Compound & Space group & Functional & Remark & E$_f$ [eV per atom] & experiment \\
\hline
Ti$_2$NSb & R3m & HSE06 & - & -1.08 & - \\
In$_6$Sb$_2$Se$_3$S & Amm2 & PBEsol & - & -0.32 & - \\
lithium hexafluorosilicate & P$\bar{3}$1m & vdW-DF2 & - & -3.29 & Li2SiF6 (P321): formation enthalpy = -2880 kJ/mol, or -3.317 eV/atom (298.15 K) \\
Al$_4$BiAsSb$_2$ & R3m & LDA & - & -0.19 & - \\
BaZn2GeAs & I4mm & PBEsol & - & -0.48 & - \\
Nb$_2$AsP & Pmc2$_1$ & AM05 & - & -0.78 & - \\
AgRhSe2 & R-3m & r2SCAN & - & -0.30 & - \\
Zn$_2$Al & C2/m & r2SCAN+SOC & - & 0.04 & - \\
HfNbMo$_6$ & P4/mmm & PET-OMat-S (machine-learned potential) & - & -0.05 & - \\
SrRu$_2$GeAs & I4mm & HSE06 & - & -0.72 & - \\
Mg$_3$Hf$_3$Cu$_3$Zn$_2$In & Imm2 & r2SCAN & - & -0.13 & - \\
InB$_2$As$_2$Sb & Imm2 & HSE06 & doubtful: it includes the strain energy of another functional's geometry & 0.16 & - \\
TaW$_4$Mo & P$\bar{3}$m1 & LAK & - & -0.07 & - \\
InB$_3$AsSb$_3$ & P3m1 & PBEsol & - & 0.31 & - \\
La$_2$YLuO$_6$ & P$\bar{6}$m2 & r2SCAN & - & -3.50 & - \\
Mg$_3$BAsO$_3$ & P6$_3$/mmc & SOGGA & doubtful: it includes the strain energy of another functional's geometry & -1.88 & - \\
B$_2$Si$_3$GeP$_2$ & C2 & r2SCAN & - & -0.16 & - \\
HfPdGe$_2$ & P4/mmm & SevenNet-0 (machine-learned potential) & - & -0.56 & - \\
InScAl$_3$Sb$_5$ & Imm2 & LDA & doubtful: it includes the strain energy of another functional's geometry & -0.14 & - \\
Cs$_4$H$_4$TeS$_3$ & Cm & LDA & doubtful: it includes the strain energy of another functional's geometry & -0.72 & - \\
Re$_2$Se$_3$Te & P$\bar{6}$m2 & rVV10 & - & 0.07 & - \\
Ba$_5$Sb$_2$P$_2$ & Cc & r2SCAN+rVV10 & - & -1.27 & - \\
NiCoAl & Cmcm & PET-OMat-S (machine-learned potential) & - & -0.37 & - \\
IrBiTe & P213 & LDA & - & -0.27 & - \\
Pb4SbBiO & I4mm & HSE06 & - & -0.20 & - \\
TiMoS$_2$Te$_2$ & P3m1 & SCAN+rVV10 & - & -0.80 & - \\
Mg$_4$NiRh & Cmmm & LDA & - & -0.26 & - \\
VNi$_6$Sn & P4/mmm & r2SCAN & - & -0.17 & - \\
LaInS$_3$ & Pnma & PET-OMat-S (machine-learned potential) & - & -1.36 & - \\
NbTaC$_2$ & P4mm & PBEsol & - & -0.66 & - \\
Ca2ZrMnO6 & Fm-3m & MS-B86bl & not the ground state & -2.70 & - \\
Sc4GaN5 & C2/m & r2SCAN & - & -1.76 & - \\